non-crystalline In–Ga–Zn oxide with [In]:[Ga]:[Zn] = 3:1:1, Ga atom (neighbours O at 1.83, 1.85, 1.88 and 1.93 Å; nearest metal In at 2.96 Å), undefected host, quenched structure no. 1 by LAK ΔSCF on r²SCAN geometries (remark: not checked against measurements; a learned potential made the glass) -> core-level Ga 2p binding-energy shift (relative to its element's mean in the defect-free film) -0.10 eV
gas-phase reaction MoOBr2 → MoBr2 + O by rev-vdW-DF2//PBE0-D3(BJ) (remark: not checked against measurements) -> reaction enthalpy at 298 K 722.2 kJ/mol
N penetration into Rh(100), starting at the energetically preferred surface site and ending at the preferred site in the first 2.15 Å below the surface, 1.7 N atoms/nm² by rev-vdW-DF2 -> overall barrier (without zero-point energy) 1.68 eV, zero-point correction to the barrier 0.02 eV, rate prefactor (300 °C) 3.7e+12 s⁻¹
unsupported (001) nanosheet comprising 6 cationic layers of m-ZrO2 (P21/c), 4 H2O(ads) per side per cell, cell area 27 Å² by one-shot HSE06 on r²SCAN+rVV10 orbitals and geometries (remark: the same calculation in r2SCAN+rVV10 missed its lab check) -> surface energy (mean of both faces, relative to the crystal and free H2O at 0 K) -0.67 J/m², energy change from the bare film (per H2O taken up, negative if favorable) -0.899 eV
stack of two identically oriented WS2 monolayers gliding from the AbA BcB to the AbA CaC arrangement, +4% in-plane biaxial strain, sites labeled bottom to top, uppercase for anions and lowercase for cations by r²SCAN+rVV10 (remark: not checked against measurements) -> energy of a shear domain wall (Frenkel-Kontorova model) 0.892 eV/nm, energy of a tensile domain wall (Frenkel-Kontorova model) 1.437 eV/nm, width of a tensile domain wall (Frenkel-Kontorova model) 6.30 nm
amorphous InGaZnO4 (a-InGaZnO4), O atom (bonded to 2 Ga and 1 Zn; 3.15 Å from the defect) at interstitial H (charge -1; as H on metal; nearest metals Ga at 1.6 Å, Zn at 1.8 Å, Zn at 2.9 Å, Zn at 3.2 Å and Zn at 3.3 Å) by r²SCAN (remark: such values missed their lab check; a learned potential made the glass; the structure isn't a minimum in HSE06; usually not the lowest form at this charge) -> quadrupole coupling C_Q of ¹⁷O 4.93 MHz, field-gradient asymmetry η 0.60
hydroxylated m-HfO2(-111) with terminal and bridging OH coverages of 2.3 and 2.3 nm⁻², surface Hf atom (bonded to 6 O, and to C of the adsorbate; 1.9 Å below the adsorbate-free surface's top heavy atom) beside intact adsorbed CO, coverage = 0.76/nm2 by r²SCAN ΔSCF on r²SCAN+rVV10 geometries (remark: its lab check passed, but had no case like this; less sure for a transition metal in a compound) -> core-level Hf 4f7/2 binding-energy shift (relative to the substrate's own line) -0.15 eV, initial-state part of the Hf 4f7/2 shift (relative to the substrate's own line) -0.26 eV, final-state (screening) part of the Hf 4f7/2 shift (relative to the substrate's own line) 0.11 eV
the gas-phase dissociative ionization e⁻ + As2H4 → AsH2⁺ + AsH2 + 2 e⁻, parent molecule: diarsane by ωB97M-V//ωB97X-D3(BJ) -> thermochemical threshold energy at 0 K 11.28 eV
amorphous In-Ga-Zn oxide (In:Ga:Zn = 3:1:2), Zn atom (bonded to 4 O at 1.94 to 2.01 Å), defect-free, quenched sample 2 by LAK on r²SCAN geometries (remark: such values missed their lab check; a learned potential made the glass) -> quadrupole coupling C_Q of ⁶⁷Zn 14.2 MHz
yttrium-doped ZrO2 in the polar Pca2_1 phase, Y on 6.25% of cation sites with compensating V_O on 1.56% of O sites, (001) layer under equibiaxial strain of -2%, one Zr30Y2O63 special quasi-random cell, domain-wall-free polarization reversal through the tetragonal phase by r²SCAN+rVV10 -> mean travel of the anions relative to the cations 0.553 Å, effective charge of an anion over its travel -2.05 e
4H-SiC, vacancy on the C sublattice, 4H structure, k site of the C sublattice, defect charge +2 by r²SCAN + T-matrix (remark: not checked against measurements; the defect's scattering is probably a little low; a weak resonance can come from the cell's size; a lower structure may have been missed; this charge state may not be the stable one) -> resonant phonon-scattering frequency 5.1 THz
a Zn vacancy with added H near the interface of amorphous HfO2 on amorphous InGaZn4O7, 2.2 Å into the amorphous InGaZn4O7 from interface 1 by HSE06 (remark: one site in one model; the glass itself may hold the carrier; the passivant doesn't stay bonded at the defect; the defect moves or rebonds away from this site; includes a wider rearrangement of the stack; this method missed its lab check) -> transition level above valence band of amorphous InGaZn4O7 (+3/+2) 0.96 eV
reaction SiCH3* → CH3* + Si* on Si-terminated C54-TiSi2(111) by r²SCAN+rVV10//rev-vdW-DF2 (remark: not checked against measurements; the surface itself rearranges) -> reaction energy (each species adsorbed separately) 0.27 eV
amorphous Al2O3 with 7.2 OH per nm², reaction Mo(PhEt)2 → Mo(PhEt)* + PhEt (Mo(PhEt)2 = bis(ethylbenzene)molybdenum), 2.22 nm² cell, gas at 10 Pa by transition-state theory on rev-vdW-DF2//r²SCAN+rVV10 (remark: this method missed its lab check on sticking probabilities; a lower path may exist; one patch of a glass that a learned potential made; other bonds change too; the saddle may be that of another motion; the slab has a lower form; with estimated vibrations) -> log10 of the net rate per site in s⁻¹, ignoring competing reactions (150 °C) -18.1, log10 of the net rate per site in s⁻¹, ignoring competing reactions (250 °C) -15.1, log10 of the net rate per site in s⁻¹, ignoring competing reactions (350 °C) -13.0, log10 of the net rate per site in s⁻¹, ignoring competing reactions (450 °C) -11.5
fragmentation of adsorbed CH2C(C)CH into CH2CC and CH adspecies on Si-terminated t-MoSi2(112) by rev-vdW-DF2 (remark: the surface itself rearranges) -> C-C distance in the transition state (breaking bond) 2.44 Å, magnitude of the transition state's imaginary frequency (rigid slab) 366 cm-1, net Bader charge on the adsorbate in the transition state -3.72 e, zero-point correction to the forward barrier -0.13 eV
a-Si3N4 surface bearing 4.3 NH2 groups and 4.3 NH groups per nm², reaction N-H* + TiBr4 → N-TiBr3* + HBr, A = 1.16 nm², P = 10 Pa by transition-state theory on ωB97M-V//r²SCAN+rVV10 (remark: r2SCAN+rVV10 missed its lab check on sticking probabilities; its edge-sharing tetrahedra may be unusually reactive; one patch of a glass that a learned potential made; the adsorbed by-product has given its proton to another atom; the saddle may be that of another motion; the slab has a lower form) -> log10 of the reverse rate constant in s⁻¹ (250 °C) 7.0